{"formula": "CClF3", "sg": "Cmc21", "xc": "r2SCAN+D4", "mean atomic volume [Å³ per atom]": 15.9}
{"formula": "K2Na2ZnP2 (potassium sodium zinc phosphide)", "sg": "#166", "xc": "r2SCAN", "mean atomic volume [Å³ per atom]": 29.5}
{"formula": "W2Cr", "sg": "Cmcm", "xc": "r2SCAN", "mean atomic volume [Å³ per atom]": 14.5}
{"formula": "CaRhGa6", "sg": "P4/mmm", "xc": "r2SCAN", "mean atomic volume [Å³ per atom]": 18.5}
{"formula": "popovite (Cu5O10As2)", "xc": "r2SCAN+U", "mean atomic volume [Å³ per atom]": 11.9}
{"formula": "V2RuB2 (vanadium ruthenium boride)", "sg": "#127", "xc": "r2SCAN", "mean atomic volume [Å³ per atom]": 10.0}
{"formula": "CoC6H2O4N2·4H2O", "sg": "P-1", "xc": "r2SCAN+rVV10", "mean atomic volume [Å³ per atom]": 9.0}
{"formula": "intermetallic Pd4AuBi", "sg": "#12", "xc": "r2SCAN", "mean atomic volume [Å³ per atom]": 16.9}
{"formula": "Fe2Zn3", "sg": "I4/mmm", "xc": "r2SCAN", "mean atomic volume [Å³ per atom]": 12.8}
{"formula": "Sr3MnTiO7 (strontium manganese titanium oxide)", "sg": "#107", "xc": "r2SCAN", "mean atomic volume [Å³ per atom]": 12.5}
{"formula": "intermetallic FeIr4Al5", "sg": "#123", "xc": "r2SCAN", "mean atomic volume [Å³ per atom]": 13.0}
{"formula": "LiBH3", "sg": "#14", "xc": "r2SCAN+rVV10", "mean atomic volume [Å³ per atom]": 7.3}
{"formula": "antifluorite dimagnesium carbide", "xc": "r2SCAN", "mean atomic volume [Å³ per atom]": 13.3}
{"formula": "Sn2Mg2AsP3", "sg": "#5", "xc": "r2SCAN+rVV10", "mean atomic volume [Å³ per atom]": 25.4}
{"formula": "Ti5Ge2Sb2", "sg": "#64", "xc": "r2SCAN", "mean atomic volume [Å³ per atom]": 18.0}
{"formula": "In2BiP (indium bismuth phosphide)", "sg": "#122", "xc": "HSE06", "mean atomic volume [Å³ per atom]": 31.3}